Calculated properties

[one-shot HSE06 on r²SCAN+rVV10 orbitals and geometries] unsupported (-111) nanosheet comprising 10 cationic layers of m-HfO₂ (P21/c), bare (remark: not checked against measurements): surface formation energy (mean of both faces) = 1.1 J/m2, energy with respect to the bulk monoclinic (P21/c) phase = 152.7 meV per cation